DFT results

* melt-quenched amorphous Si₀.₇₇Al₀.₂₃O₀.₉₄N₀.₆₃: a learned potential density 2.715 g/cc, number density of atoms 81.296 atoms/nm³, average cation coordination number 4.042
* melt-quenched amorphous SiO₂–Nb₂O₅–ZrO₂–TiO₂ (68.2 mol% SiO₂, 17.6 mol% Nb₂O₅, 8.2 mol% ZrO₂, 5.9 mol% TiO₂): r2SCAN+rVV10 (remark: a learned potential made the glass) specific heat capacity in the harmonic approximation at 100 K 0.227 J/g·K, specific heat capacity in the harmonic approximation at 150 K 0.348 J/g·K, specific heat capacity in the harmonic approximation at 200 K 0.446 J/g·K, specific heat capacity in the harmonic approximation at 250 K 0.524 J/g·K, specific heat capacity in the harmonic approximation at 300 K 0.588 J/g·K, specific heat capacity in the harmonic approximation at 400 K 0.680 J/g·K